Calculated properties

cubic Na8SeO3 (space group No. 221) | PET-OMAD-S (machine-learned potential) (remark: doubtful: the cell and its end members may not have kept one structure) | mixing energy relative to Na2Se and Na2O in the Fm-3m structure: 91.64 meV atom⁻¹